Simulation summary

Within r²SCAN, Ni₆AlSi in P4/mmm, no. 123 is found to have an imaginary dielectric function ε2 (interband only) at 0.5 eV of 33, an imaginary dielectric function ε2 (interband only) at 0.75 eV of 61, an imaginary dielectric function ε2 (interband only) at 1 eV of 71, an imaginary dielectric function ε2 (interband only) at 1.25 eV of 62, an imaginary dielectric function ε2 (interband only) at 1.5 eV of 49 and an imaginary dielectric function ε2 (interband only) at 2 eV of 26.
Within r²SCAN, Au4Ga in Cmmm is found to have an imaginary dielectric function ε2 (interband only) at 0.5 eV of 77, an imaginary dielectric function ε2 (interband only) at 0.75 eV of 49, an imaginary dielectric function ε2 (interband only) at 1 eV of 35, an imaginary dielectric function ε2 (interband only) at 1.25 eV of 32, an imaginary dielectric function ε2 (interband only) at 1.5 eV of 21 and an imaginary dielectric function ε2 (interband only) at 2 eV of 8.4.
Within r2SCAN+rVV10, La₄PdTe₃ in Cmmm, no. 65 is found to have an imaginary dielectric function ε2 (interband only) at 0.5 eV of 37, an imaginary dielectric function ε2 (interband only) at 0.75 eV of 23, an imaginary dielectric function ε2 (interband only) at 1 eV of 13, an imaginary dielectric function ε2 (interband only) at 1.25 eV of 10, an imaginary dielectric function ε2 (interband only) at 1.5 eV of 9.1 and an imaginary dielectric function ε2 (interband only) at 2 eV of 4.0.
InHfS₂ in R3̄m, no. 166 was studied in r²SCAN, where its imaginary dielectric function ε2 (interband only) at 0.5 eV equals 20, its imaginary dielectric function ε2 (interband only) at 0.75 eV equals 25, its imaginary dielectric function ε2 (interband only) at 1 eV equals 14, its imaginary dielectric function ε2 (interband only) at 1.25 eV equals 6.9, its imaginary dielectric function ε2 (interband only) at 1.5 eV equals 4.0 and its imaginary dielectric function ε2 (interband only) at 2 eV equals 1.9.
Within r²SCAN, Sc₂Rh₅B₂Sb in P4/mbm, no. 127 is found to have an imaginary dielectric function ε2 (interband only) at 0.5 eV of 47, an imaginary dielectric function ε2 (interband only) at 0.75 eV of 29, an imaginary dielectric function ε2 (interband only) at 1 eV of 24, an imaginary dielectric function ε2 (interband only) at 1.25 eV of 24, an imaginary dielectric function ε2 (interband only) at 1.5 eV of 20 and an imaginary dielectric function ε2 (interband only) at 2 eV of 18.
CaRuIrAs₂ in I4̄m2, no. 119 was studied in r²SCAN, where its imaginary dielectric function ε2 (interband only) at 3 eV equals 10 and its imaginary dielectric function ε2 (interband only) at 5 eV equals 9.6.
Within r²SCAN, Ba₂AgAu₄Ge₃ in P4̄m2, no. 115 is found to have an imaginary dielectric function ε2 (interband only) at 3 eV of 8.4 and an imaginary dielectric function ε2 (interband only) at 5 eV of 5.8.
Within r²SCAN, CeYP₂ in R3̄m, no. 166 is found to have an imaginary dielectric function ε2 (interband only) at 0.5 eV of 9.5, an imaginary dielectric function ε2 (interband only) at 0.75 eV of 2.5, an imaginary dielectric function ε2 (interband only) at 1 eV of 1.8, an imaginary dielectric function ε2 (interband only) at 1.25 eV of 4.8, an imaginary dielectric function ε2 (interband only) at 1.5 eV of 7.5 and an imaginary dielectric function ε2 (interband only) at 2 eV of 12.
Within r²SCAN, CaLaSn in P4/nmm, no. 129 is found to have an imaginary dielectric function ε2 (interband only) at 3 eV of 11 and an imaginary dielectric function ε2 (interband only) at 5 eV of 5.9.
BaCaNiZn in R3m was studied in r2SCAN+rVV10, where its imaginary dielectric function ε2 (interband only) at 0.5 eV equals 83, its imaginary dielectric function ε2 (interband only) at 0.75 eV equals 50, its imaginary dielectric function ε2 (interband only) at 1 eV equals 23, its imaginary dielectric function ε2 (interband only) at 1.25 eV equals 22, its imaginary dielectric function ε2 (interband only) at 1.5 eV equals 20 and its imaginary dielectric function ε2 (interband only) at 2 eV equals 11.
Sc₂InSe in R3m, no. 160 was studied in r²SCAN, where its imaginary dielectric function ε2 (interband only) at 3 eV equals 7.8 and its imaginary dielectric function ε2 (interband only) at 5 eV equals 5.7.
Within r²SCAN, Ag₂Nb₃TeS₆ in Amm2, no. 38 is found to have an imaginary dielectric function ε2 (interband only) at 3 eV of 13 and an imaginary dielectric function ε2 (interband only) at 5 eV of 13.
C15 TiCo₂ in Fd3̄m, no. 227 was studied in r²SCAN, where its imaginary dielectric function ε2 (interband only) at 3 eV equals 24 and its imaginary dielectric function ε2 (interband only) at 5 eV equals 8.0.
MoRh3Ga2 in P4/mmm was studied in r²SCAN, where its imaginary dielectric function ε2 (interband only) at 0.5 eV equals 36, its imaginary dielectric function ε2 (interband only) at 0.75 eV equals 32, its imaginary dielectric function ε2 (interband only) at 1 eV equals 35, its imaginary dielectric function ε2 (interband only) at 1.25 eV equals 38, its imaginary dielectric function ε2 (interband only) at 1.5 eV equals 36 and its imaginary dielectric function ε2 (interband only) at 2 eV equals 26.
Cu₂AuSn₄ in R3̄m, no. 166 was studied in r²SCAN, where its imaginary dielectric function ε2 (interband only) at 0.5 eV equals 78, its imaginary dielectric function ε2 (interband only) at 0.75 eV equals 54, its imaginary dielectric function ε2 (interband only) at 1 eV equals 49, its imaginary dielectric function ε2 (interband only) at 1.25 eV equals 46, its imaginary dielectric function ε2 (interband only) at 1.5 eV equals 35 and its imaginary dielectric function ε2 (interband only) at 2 eV equals 27.
Sc4MgRhGa2 in R-3m was studied in r²SCAN, where its imaginary dielectric function ε2 (interband only) at 0.5 eV equals 41, its imaginary dielectric function ε2 (interband only) at 0.75 eV equals 36, its imaginary dielectric function ε2 (interband only) at 1 eV equals 25, its imaginary dielectric function ε2 (interband only) at 1.25 eV equals 21, its imaginary dielectric function ε2 (interband only) at 1.5 eV equals 20 and its imaginary dielectric function ε2 (interband only) at 2 eV equals 21.
Within r²SCAN, CaIn₃ in P6₃/mmc, no. 194 is found to have an imaginary dielectric function ε2 (interband only) at 3 eV of 7.9 and an imaginary dielectric function ε2 (interband only) at 5 eV of 3.9.
Y₂NiAuAl₄ in Amm2, no. 38 was studied in r²SCAN, where its imaginary dielectric function ε2 (interband only) at 3 eV equals 13 and its imaginary dielectric function ε2 (interband only) at 5 eV equals 8.1.
Within r²SCAN, Sr2Pd3GaAl4 in P-4m2 is found to have an imaginary dielectric function ε2 (interband only) at 0.5 eV of 80, an imaginary dielectric function ε2 (interband only) at 0.75 eV of 46, an imaginary dielectric function ε2 (interband only) at 1 eV of 35, an imaginary dielectric function ε2 (interband only) at 1.25 eV of 30, an imaginary dielectric function ε2 (interband only) at 1.5 eV of 21 and an imaginary dielectric function ε2 (interband only) at 2 eV of 17.
CaLa₂Te₃ in P3̄m1, no. 164 was studied in r2SCAN+rVV10, where its imaginary dielectric function ε2 (interband only) at 0.5 eV equals 4.2, its imaginary dielectric function ε2 (interband only) at 0.75 eV equals 16, its imaginary dielectric function ε2 (interband only) at 1 eV equals 17, its imaginary dielectric function ε2 (interband only) at 1.25 eV equals 5.5, its imaginary dielectric function ε2 (interband only) at 1.5 eV equals 2.9 and its imaginary dielectric function ε2 (interband only) at 2 eV equals 3.4.
Eu₃GaP₃ in Cmce, no. 64 was studied in r2SCAN+rVV10, where its imaginary dielectric function ε2 (interband only) at 3 eV equals 7.5 and its imaginary dielectric function ε2 (interband only) at 5 eV equals 10.
SrAu₆Ge₃ in R3, no. 146 was studied in r²SCAN, where its imaginary dielectric function ε2 (interband only) at 3 eV equals 12 and its imaginary dielectric function ε2 (interband only) at 5 eV equals 5.1.
Rh3ZnGa2 in P4/mmm was studied in r²SCAN, where its imaginary dielectric function ε2 (interband only) at 0.5 eV equals 16, its imaginary dielectric function ε2 (interband only) at 0.75 eV equals 15, its imaginary dielectric function ε2 (interband only) at 1 eV equals 17, its imaginary dielectric function ε2 (interband only) at 1.25 eV equals 19, its imaginary dielectric function ε2 (interband only) at 1.5 eV equals 19 and its imaginary dielectric function ε2 (interband only) at 2 eV equals 18.
Within r²SCAN, Ni₅IrGa₆ in C2/m, no. 12 is found to have an imaginary dielectric function ε2 (interband only) at 0.5 eV of 91, an imaginary dielectric function ε2 (interband only) at 0.75 eV of 40, an imaginary dielectric function ε2 (interband only) at 1 eV of 20, an imaginary dielectric function ε2 (interband only) at 1.25 eV of 12, an imaginary dielectric function ε2 (interband only) at 1.5 eV of 9.4 and an imaginary dielectric function ε2 (interband only) at 2 eV of 11.
Within r²SCAN, La₂NiAu in Pmn2₁, no. 31 is found to have an imaginary dielectric function ε2 (interband only) at 3 eV of 11 and an imaginary dielectric function ε2 (interband only) at 5 eV of 5.2.
Within r²SCAN, MnFe₇ in Im3̄m, no. 229 is found to have an imaginary dielectric function ε2 (interband only) at 0.5 eV of 63, an imaginary dielectric function ε2 (interband only) at 0.75 eV of 21, an imaginary dielectric function ε2 (interband only) at 1 eV of 13, an imaginary dielectric function ε2 (interband only) at 1.25 eV of 13, an imaginary dielectric function ε2 (interband only) at 1.5 eV of 14 and an imaginary dielectric function ε2 (interband only) at 2 eV of 15.
Mg3Ag2In in P4/mmm was studied in r²SCAN, where its imaginary dielectric function ε2 (interband only) at 3 eV equals 6.5 and its imaginary dielectric function ε2 (interband only) at 5 eV equals 1.6.
Ti4SnC2Te in P-6m2 was studied in r²SCAN, where its imaginary dielectric function ε2 (interband only) at 0.5 eV equals 57, its imaginary dielectric function ε2 (interband only) at 0.75 eV equals 46, its imaginary dielectric function ε2 (interband only) at 1 eV equals 29, its imaginary dielectric function ε2 (interband only) at 1.25 eV equals 25, its imaginary dielectric function ε2 (interband only) at 1.5 eV equals 22 and its imaginary dielectric function ε2 (interband only) at 2 eV equals 14.
Zr₂NiN in Cmcm, no. 63 was studied in r²SCAN, where its imaginary dielectric function ε2 (interband only) at 0.5 eV equals 36, its imaginary dielectric function ε2 (interband only) at 0.75 eV equals 37, its imaginary dielectric function ε2 (interband only) at 1 eV equals 26, its imaginary dielectric function ε2 (interband only) at 1.25 eV equals 25, its imaginary dielectric function ε2 (interband only) at 1.5 eV equals 19 and its imaginary dielectric function ε2 (interband only) at 2 eV equals 15.
Within r²SCAN, β-LiPb is found to have an imaginary dielectric function ε2 (interband only) at 3 eV of 0.35 and an imaginary dielectric function ε2 (interband only) at 5 eV of 6.7.
LaAg₂In in P6₃/mmc, no. 194 was studied in r²SCAN, where its imaginary dielectric function ε2 (interband only) at 3 eV equals 10 and its imaginary dielectric function ε2 (interband only) at 5 eV equals 7.6.
Within r²SCAN, NbGaSb in P4/nmm, no. 129 is found to have an imaginary dielectric function ε2 (interband only) at 3 eV of 17 and an imaginary dielectric function ε2 (interband only) at 5 eV of 19.